| compound | space group | theory | remark | energy relative to the P-62m phase [meV atom⁻¹] |
|---|---|---|---|---|
| PtAg5 | P-6m2 | WC | doubtful: it includes the strain energy of another functional's geometry | -16.66 |
| tetragonal Ti2Ge | I4/mmm, tetragonal | HSE | doubtful: it includes the strain energy of another functional's geometry | 74.11 |
| hexagonal Ti2Si | P6_3/mmc, hexagonal | WC | doubtful: it includes the strain energy of another functional's geometry | 48.00 |